Computed values

bare Cu(111), reaction Ru(tmm)(CO)3 → Ru(tmm)(CO)2* + CO* (Ru(tmm)(CO)3 = tricarbonyl(trimethylenemethane)ruthenium) at a full inhibitor layer of trichloro(propyl)silane (bound by Si(nPr)Cl3 → SiC3H7Cl2* + Cl*; 2.0 per nm²), less one molecule per cell,, 1.48 nm² cell / r2SCAN+rVV10 (remark: the inhibitors move aside, over an unknown barrier) / interatomic distance between the reacting ruthenium and carbon atoms at the transition state 2.59 Å / interatomic distance between the reacting carbon and copper atoms at the transition state 1.87 Å
clean Ru(0001), reaction Ru(tmm)(CO)3 → Ru(tmm)(CO)2* + CO* (Ru(tmm)(CO)3 = tricarbonyl(trimethylenemethane)ruthenium) at a full inhibitor layer of benzotriazole (bound by benzotriazole → C6H5N3*; 1.9 per nm²), less one molecule per cell,, 1.57 nm² cell / r2SCAN+rVV10 / shorter active Ru-C distance in the transition state 1.88 Å / longer reacting Ru-C distance at the transition state 2.87 Å / reacting Ru–Ru distance in the transition state 3.02 Å
clean Pt(111), reaction Ru(tmm)(CO)3 → Ru(tmm)(CO)2* + CO* (Ru(tmm)(CO)3 = tricarbonyl(trimethylenemethane)ruthenium) at a full inhibitor layer of ethanol (bound by EtOH → C2H5O* + ½ H2; 4.2 per nm²), less one molecule per cell,, 1.67 nm² cell / r2SCAN+rVV10 / interatomic distance between the reacting ruthenium and carbon atoms at the transition state 2.55 Å / interatomic distance between the reacting ruthenium and platinum atoms at the transition state 2.66 Å / interatomic distance between the reacting carbon and platinum atoms at the transition state 2.02 Å
bare W(110), reaction Ru(tmm)(CO)3 → Ru(tmm)(CO)2* + CO* (Ru(tmm)(CO)3 = tricarbonyl(trimethylenemethane)ruthenium) at a full inhibitor layer of acetic acid (bound by AcOH → C2H3O2* + ½ H2; 7.4 per nm²), less one molecule per cell,, 1.48 nm² cell / r2SCAN+rVV10 (remark: an unconfirmed saddle; the inhibitors move aside, over an unknown barrier) / interatomic distance between the reacting ruthenium and carbon atoms at the transition state 4.14 Å / interatomic distance between the reacting carbon and tungsten atoms at the transition state 2.75 Å